Simulation summary

[r2SCAN] Sr6PtTi5O18 (P-3): calculated density = 5.77 g/cc, energy relative to competing phases = -1 meV/atom, cohesion energy = 6.20 eV/atom
[r2SCAN] Heusler Pd2MnGe: compression modulus = 149 GPa
[r2SCAN] NaCu5 (P6/mmm): calculated density = 6.66 g/cc, energy relative to competing phases = 93 meV/atom, cohesion energy = 3.33 eV/atom, N(EF) = 0.27 per eV per atom
[HSE06] Sr2(AsO4)Cl (Cmce): n-type Fermi surface complexity factor Nv*K* from HSE06 = 1, HSE06 conduction-band effective mass in the light-mass direction = 0.44 mₑ, largest principal electron effective mass (HSE06) = 0.46 mₑ, HSE06 minimum direct CB1–CB2 splitting near the CBM = 1.4 eV, assured HSE06 conduction-band complexity factor = 1, assured conduction-band density of states effective mass at the HSE06 level = 0.44 mₑ
[r²SCAN+rVV10] (0001)-oriented TaS surface (R-3m, No. 166): workfunction = 5.39 eV
[r²SCAN+rVV10] KMgTeCl (P21/c, No. 14): STH binding energy = 0.50 eV, hole polaron level above the VBM = 1.33 eV
[r²SCAN+rVV10] BaTe (P63/mmc): modulus of rigidity (G) = 17 GPa, Young's modulus (Y) = 44 GPa
[r2SCAN] ThPt5Si (P4/mmm, No. 123): calculated density = 16.85 g/cc, energy relative to competing phases = 21 meV/atom, cohesion energy = 6.54 eV/atom, N(EF) = 0.27 per eV per atom
[r2SCAN] K2NaSrCaY3Mn4O16 (P-1, No. 2): elongation ratio of the Wulff shape = 1.26, Wulff shape flatness = 2.99, fractional area of the dominant set of symmetry-equivalent faces on the Wulff polyhedron = 63 %, area-averaged γ of the equilibrium crystal shape (ECS) = 0.59 J m⁻², formation energy of a 5 nm nanoparticle = -2.605 eV/atom
[r²SCAN+rVV10] Ba(O2)2 (P63/mmc, No. 194): modulus of rigidity (G) = 16 GPa, Young's modulus (Y) = 45 GPa
[r²SCAN+rVV10] (001)-oriented LaCu3 surface (P21/m, No. 11): γ_surf = 0.87 J m⁻²
[the study of a defect in HSE06 (on r²SCAN's structures)] Cu2Cd3Ge4S12 (I-4), S vacancy: depth of the defect donor level from the conduction band edge (HSE06 hybrid functional) = 1.73 eV, depth of the deepest anion vacancy level from the nearest band edge (HSE06) = 0.74 eV
[r2SCAN] Ba3Nb8O11F2 (I4/mmm): area-averaged γ of the equilibrium crystal shape (ECS) = 0.57 J m⁻², fractional area of the dominant set of symmetry-equivalent faces on the Wulff polyhedron = 66 %, Wulff shape flatness = 4.06, elongation ratio of the Wulff shape = 1, degree of sphericity of the equilibrium crystal habit = 0.65, formation energy of a 5 nm nanoparticle = -2.604 eV/atom
[r²SCAN+rVV10] CaLu2ZrS6 (C2/c, No. 15): modulus of rigidity (G) = 33 GPa, Young's modulus (Y) = 80 GPa
[r2SCAN] Ti8W17Al7 (Fm-3m, No. 225): compression modulus = 208 GPa
[r2SCAN] Fe2VSi (Ama2, No. 40): compression modulus = 157 GPa
[r2SCAN] (0001)-oriented NiZr8As4Te8 surface (R-3m, No. 166), slab: large: Ead of F using r²SCAN = 0.20 eV
[PBEsol] AgAlO2 (P63/mmc): compression modulus = 171 GPa
[vdW-DF-cx] CsLi2NdAs2 (P-3m1, No. 164) (remark: 4f moments left out): net spin moment = 0.00 μ_B/atom
[r2SCAN] KNaTlGaF6 (P42/mmc, No. 131): STH binding energy = 1.14 eV, hole polaron level above the VBM = 2.92 eV
[r²SCAN+rVV10] PbSbTeSeI (R-3m): average volume per atom = 33.5 Å3/atom
[r2SCAN] LiSiSe2 (P2/m): net spin moment = 0.00 μ_B/atom
[r2SCAN] Na2Ti6C3O6 (C2/m): ΔEf = -2.24 eV/atom
[r2SCAN] (332)-oriented Ca3Cu4Zn4 surface (I-43m, No. 217): γ_surf = 1.06 J m⁻²
[r2SCAN] YAlB2O6 (C2/c, No. 15): calculated density = 4.50 g/cc, energy relative to competing phases = 49 meV/atom, cohesion energy = 6.84 eV/atom
[HSE06] Ga4Al2O9 (P-3c1, No. 165): computed minimum vertical gap between the valence and conduction bands = 5.73 eV, computed Eg^SOC = 5.58 eV, calculated density = 5.72 g/cc, energy relative to competing phases = 27 meV/atom
[r²SCAN+rVV10] Cu2SiTe3 (Cc, No. 9): ΔEf = -0.09 eV/atom
[r²SCANh] InGa14SbO24 (P1, No. 1): computed bandgap = 2.21 eV
[r2SCAN] Hf3N4H2 (R-3m): ΔEf = -1.39 eV/atom
[r²SCAN+rVV10] CsBiO2 (Pbcm): net spin moment = 0.00 μ_B/atom
[HSE06] CdZnGe2N4 (I-4, No. 82): computed bandgap = 2.48 eV
[r²SCAN+U, with faces that a learned potential relaxed and DFT didn't] CsFe4Al7O17 (P63/mmc, No. 194): E_form of a 5 nm particle from MLFF-relaxed slabs not re-relaxed in DFT = -2.583 eV/atom